DFT results

We ran PET-OMAD-S (machine-learned potential) on HgPbS2 (P-4m2, #115) (remark: doubtful: the cell and its end members may not have kept one structure) and found that its mixing energy relative to HgS and PbS in the F-43m structure is 23.52 meV atom⁻¹.

When HgPb3S4 (P-43m) is calculated with N12-SX (remark: doubtful: the cell and its end members may not have kept one structure), the mixing energy relative to HgS and PbS in the F-43m structure is 28.76 meV atom⁻¹.